Calculated properties

[transition-state theory on r2SCAN+rVV10] low-density non-crystalline SiO2, one CH4 molecule, at one supercell's bottleneck, ringed by 9 Si and 9 O atoms and centred 2.62 Å from the nearest atom of the empty host, with a closest H–O contact of 2.24 Å (remark: not checked against measurements; the glass is a bond-switching model; uncertain by an order of magnitude or more; a real film may be far more permeable): log10 P at 25 °C for that cell (dilute-gas permeability P in mol/(m·s·Pa)) = -16.0, log10 P at 200 °C for that cell (dilute-gas permeability P in mol/(m·s·Pa)) = -15.4, log10 P at 400 °C for that cell (dilute-gas permeability P in mol/(m·s·Pa)) = -14.9, log10 P at 900 °C for that cell (dilute-gas permeability P in mol/(m·s·Pa)) = -14.4
[transition-state theory on r2SCAN+rVV10] porous organosilicate glass (SiCOH) with two methyl groups to three Si (modelled as Si27C18O45H54), one H2 molecule, at one cell's bottleneck, centred 2.77 Å from the nearest atom of the undisturbed glass, closest contact H to H 2.72 Å (remark: not checked against measurements; the glass is a bond-switching model; may be far too high, as there is hardly a barrier; the top is approximate, as no saddle converged; uncertain by an order of magnitude or more; a real film may be far more permeable): log10 P at 25 °C for that cell (dilute-gas permeability P in mol/(m·s·Pa)) = -11.4, log10 P at 200 °C for that cell (dilute-gas permeability P in mol/(m·s·Pa)) = -11.3, log10 P at 400 °C for that cell (dilute-gas permeability P in mol/(m·s·Pa)) = -11.2
[transition-state theory on r2SCAN+rVV10] a-SiOCN (11 at.% H, Si40O40N18C10H14 supercell), one H2O molecule, one cell's bottleneck, ring composition 10 Si, 3 C, 2 N, 5 O, center 2.29 Å from the nearest unperturbed host atom, shortest guest–host distance 1.59 Å (H–O) (remark: not checked against measurements; the glass is a bond-switching model; may hold only below about 10^1 Pa; for the intact gas, which may also react with the glass; uncertain by an order of magnitude or more; a real film may be far more permeable): log10 P at 25 °C for that cell (dilute-gas permeability P in mol/(m·s·Pa)) = -18.5
[transition-state theory on PBE0-D3(BJ) on r2SCAN+rVV10 geometries] vitreous Si4O5N2, one H2O molecule (remark: not checked against measurements; a learned potential made the glass; for the intact gas, which may also react with the glass; uncertain by an order of magnitude or more; a real film may be far more permeable; in some cells a lower path may be missing, or the top is approximate, as no saddle converged): 5-cell median of log₁₀ permeability at 200 °C in the dilute limit, with permeability in mol·m/(m²·s·Pa) = -24.8, 5-cell median of log₁₀ permeability at 400 °C in the dilute limit, with permeability in mol·m/(m²·s·Pa) = -22.0, 5-cell median of log₁₀ permeability at 900 °C in the dilute limit, with permeability in mol·m/(m²·s·Pa) = -19.0